| Crystal | Symmetry | Method | u_rms(Ga) along a at 298 K [angstrom] | rms displacement of Ga along the b axis at 298 K [angstrom] | Root mean square atomic displacement (Ga, ∥ c, 298 K) [angstrom] | u_rms(S) along a at 298 K [angstrom] | rms displacement of S along the b axis at 298 K [angstrom] | Root mean square atomic displacement (S, ∥ c, 298 K) [angstrom] |
|---|---|---|---|---|---|---|---|---|
| Ba₂GaLiS₄ | P2₁/m | r²SCAN+rVV10 | 0.092 | 0.099 | 0.093 | 0.108 | 0.141 | 0.104 |